DFT results

(100) CaSc3Rh8Ga4 surface (Pm-3m, no. 221)
functional: r2SCAN
surface energy: 1.85 J/m2